DFT results

r2SCAN predicts that YPuO4 (P4/mmm) has an effective DOS N_v (T = 300 K) of 1.8e+20 per cm³, a valence-band separation E_v1 − E_v2 within the VBM spin channel of 0.03 eV and an energy separation between the spin-up and spin-down valence-band maxima of 0.17 eV.

r²SCAN+rVV10 predicts that C16H12N2S3 (P-1) has a n(S 3p) per atom summed over filled states of 3.9 and an occupied S 3p band centre relative to the VBM of -2.95 eV.

r²SCAN+rVV10 predicts that Na3LiTh2Te6 (C2/m) has a cell volume per atom of 32.1 Å³/atom.

r2SCAN predicts that LiThPdGe2 (I-4m2) has a product of resistivity and electron mean free path along the least favourable axis of 23.8 ×10⁻¹⁶ Ω m².